First-principles data

Within PBE, tetragonal Li2MnCoP2 (space group P-4m2) ((001) in-plane biaxial strain of +1%) is found to have a strain normal to the (001) plane of -0.781 %.